PbSiO4(112) in I4_1/amd
functional: r2SCAN+rVV10
surface energy σ: 1.14 J/m^2

BaAl2Sn2 in I4/mmm, (103) surface
functional: r2SCAN
surface energy σ: 0.40 J/m^2

CsCl-type RhIn in Pm-3m, (221) surface
functional: r2SCAN+rVV10
surface energy σ: 1.76 J/m^2

RhBa(110) in Pm-3m
functional: PBE
remark: perhaps lowered by a distortion
surface energy σ: 0.11 J/m^2

LaRh3B2 in C2/m, (20-1) surface
functional: r2SCAN
surface energy σ: 1.31 J/m^2

full-Heusler TiFe2Si(110), non-spin-polarized
functional: r2SCAN
surface energy σ: 3.03 J/m^2

Pt3Sr2Ba(010) in Cmcm
functional: r2SCAN+rVV10
surface energy σ: 0.69 J/m^2

TaYON2(011) in Cc
functional: r2SCAN
surface energy σ: 1.69 J/m^2

Cs4Bi5Te10 in R-3m, (0001) surface
functional: r2SCAN
surface energy σ: 0.11 J/m^2

Ca2Sb in I4/mmm, (110) surface
functional: PBE
surface energy σ: 0.55 J/m^2

orthorhombic PbAu2(110)
functional: r2SCAN
surface energy σ: 0.63 J/m^2

BiPa3(101) in I4/mmm
functional: r2SCAN+rVV10
surface energy σ: 1.66 J/m^2

Ni3Th7(10-10) in P6_3mc, non-spin-polarized
functional: PBE
surface energy σ: 1.16 J/m^2

ZnRhZr(130) in Cmcm
functional: r2SCAN+rVV10
surface energy σ: 1.88 J/m^2

Th5O8Te2 in I4/mmm, (001) surface
functional: r2SCAN+rVV10
surface energy σ: 0.20 J/m^2

SnPbNi4(001) in I4/mmm
functional: r2SCAN
surface energy σ: 0.20 J/m^2

Ir2KSi2(001) in I4/mmm
functional: r2SCAN
surface energy σ: 0.39 J/m^2

IrPS in P21/c, (001) surface
functional: r2SCAN
surface energy σ: 1.43 J/m^2

ZrTe in P-6m2, (11-20) surface
functional: PBE
surface energy σ: 1.05 J/m^2

VZrSb(110) in P4/nmm
functional: r2SCAN+rVV10
surface energy σ: 1.56 J/m^2

Be2AuIr(111) in Fm-3m, differently terminated
functional: PBE
surface energy σ: 1.51 J/m^2

SnBaS3(011) in Pnma
functional: r2SCAN+rVV10
surface energy σ: 0.56 J/m^2

thallium trichloride (TlCl3) in R-3c, (10-11) face
functional: r2SCAN+rVV10
remark: may be polar
surface energy σ: 0.36 J/m^2

Ag5Ba(11-21) in P6/mmm
functional: PBE
surface energy σ: 0.59 J/m^2

LaAg2 in Imma, (121) surface
functional: r2SCAN+rVV10
surface energy σ: 1.05 J/m^2

Pb2Bi2Te5 in P-3m1, (0001) surface, another cut
functional: r2SCAN
surface energy σ: 0.12 J/m^2

potassium azide (KN3) in R-3m, (01-12) face
functional: r2SCAN+rVV10
surface energy σ: 0.17 J/m^2

CaMgNi in P-62m, (11-20) surface, no spin
functional: r2SCAN
surface energy σ: 0.87 J/m^2

AlLaSi(101) in I4_1md
functional: r2SCAN
surface energy σ: 1.22 J/m^2

TaSb(10-10) in P-6m2
functional: r2SCAN+rVV10
surface energy σ: 0.71 J/m^2

CsCl-type BePd(210)
functional: r2SCAN
surface energy σ: 1.91 J/m^2

Ni12SrB6(10-11) in R-3m, non-spin-polarized
functional: r2SCAN
surface energy σ: 2.11 J/m^2